GaBNP (P3m1), -2.4% biaxial strain in the (0001) plane; PBE0@PBE; theoretical bandgap: 2.06 eV
Cu2CdSiS2Te2 (#42), at 2 GPa; GW (G0W0@r2SCAN); theoretical bandgap: 1.09 eV
Li3Tl2Br5 (lithium thallium bromide) (#12), -0.5% biaxial strain in the (001) plane; r²SCAN; a: 14.55 Å; b-axis length: 4.197 Å; c-axis lattice parameter: 10.19 Å; crystal density: 4.976 g cm⁻³; average distance from each atom to its closest neighbor: 2.703 Å; shortest Br–X distance (X in the first shell): 2.495 Å
Cs2NaInBr5Cl (I4mm); r2SCAN+D3(BJ); highest Gamma-point phonon wavenumber of the calculated cell: 250.9 cm-1; excess enthalpy over a mechanical mixture of Fm-3m Cs2NaInCl6 and Fm-3m Cs2NaInBr6: 2.265 meV/atom
NbWMo2Si8 (niobium tungsten molybdenum silicide) (#47); r2SCAN+SOC; enthalpy of formation: -0.41 eV per atom
Y3GaAlSb5 (yttrium gallium aluminum antimonide) (#160); PET-OMAD-S (machine-learned potential); volume per atom: 35.3 Å³ per atom
α-arsenic(III) selenide, +0.75% biaxial strain in the (010) plane; r2SCAN+D3(BJ); E_strained − E_unstrained: 0.690 meV/atom; average in-plane stress (tensile positive): 0.552 GPa
In6AlAs6P (#160); PET-MAD-S 1.6 (machine-learned potential); Hill-averaged shear modulus G_H: 26.86 GPa; isotropic Young's modulus in the Voigt–Reuss–Hill (VRH) scheme: 69.96 GPa; elastic constant C11: 100.5 GPa; elastic constant C12: 41.55 GPa; elastic constant C13: 33.55 GPa; elastic constant C33: 112.6 GPa
Pb3Sn2S3Se2 (#160), at 0.5 GPa; GGA-PBEsol (remark: without LO-TO splitting); highest phonon wavenumber at q = 0 (without LO–TO splitting): 228 cm-1
RbTaSI3Cl (#1); GGA-PBEsol; mean nearest-neighbor distance d_NN(I): 2.762 Å
Rb2AuCl (rubidium gold chloride) (#225); GGA-PBEsol; hole effective mass (harmonic mean over directions): 1.142 m_e; Hill-averaged shear modulus G_H: 9.08 GPa; isotropic Young's modulus in the Voigt–Reuss–Hill (VRH) scheme: 23.12 GPa; elastic constant C11: 34.60 GPa; elastic constant C12: 8.08 GPa
AsSBr (#11); r2SCAN+D4; theoretical bandgap: 1.44 eV; vs experimental value: AsSBr (phase not stated): band gap = 2.5 eV (thermal gap from conductivity, conductivity versus temperature)
Ga2Br4ICl (#8); MACE-MPA-0+D3(BJ) (machine-learned potential); enthalpy of formation: -1.05 eV per atom
Hg-Al compound Hg2Al (#65); GGA-PBEsol; density of electronic states g(E) within roughly 0.2 eV on either side of the Fermi level: 0.358 states/eV per atom
tin(II) sulfide (SnS) (#36), -4.5% biaxial strain in the (001) plane; r2SCANh; theoretical bandgap: 1.48 eV; vs experimental value: unstrained SnS (Pnma): band gap = 1.06 eV (single crystal, 300 K, indirect, XPS and IPES)
Hf2AlC (hafnium aluminum carbide) (#160); RPA@r2SCAN; enthalpy of formation: -0.71 eV per atom